Crystal; Symmetry; Functional; Remark; Electron band mass [m_0]
Ca₂MgAl₂Se₆; #1; rSCAN; -; 0.35
AgCuAl₂Se₄; #121; mTASK; -; 0.21
Rb₂BaSrI₆; #146; r²SCAN+D4; -; 0.36
Sn₂PbSiO₈; #12; mTASK; -; 0.25
SrCa₅S₂Se₄; #12; revTPSS; doubtful; 0.39
Mg₂BiSbO₆; #148; DFT (PBEsol); -; 0.80
La₂Y₂TeSe₃At₄; #8; r²SCAN+D3(BJ)-ATM; doubtful; 1.89
Ge₅SSe₂Te₂; #160; HSE06 hybrid DFT; -; 0.12
Sr₃BaS₄; #221; r2SCAN meta-GGA; -; 0.43
Ga7P3As3Sb; R3m; r2SCAN meta-GGA; doubtful: the gap is so narrow that the bands may be inverted; 0.08
LaPtAsO6; P312; DFT (PBEsol); doubtful; 1.52
Be₂Br₃I; #8; r²SCAN+D3(BJ); -; 0.56
CaPtWO₆; #149; DFT (PBEsol); doubtful; 3.50
MgCd₂Zn₃Se₆; #156; MN15-L; -; 0.15
Al₆PAs₂Sb₃; #156; r2SCAN meta-GGA; -; 0.24
K₂SiH₆; #164; r²SCAN+D3(BJ); -; 0.44
In₂AlPSb₂; #119; r2SCAN meta-GGA; -; 0.06
Na₂PtIBr₅; #1; r²SCAN+D3(BJ); doubtful; 1.46
Ag₂TeI₆; #148; rVV10; doubtful; 0.80
CsBaCl₃; #127; DFT (PBEsol); -; 0.43
Rb4AgH5; R-3m; r²SCAN-L; -; 0.55
Ba₂TeI₂; #166; DFT-LDA; -; 0.67
Ca₄NSbTe; #63; DFT (PBEsol); -; 0.28
Ba₄P₂ClBr; #10; r²SCAN+D3(BJ)-ATM; doubtful; 0.47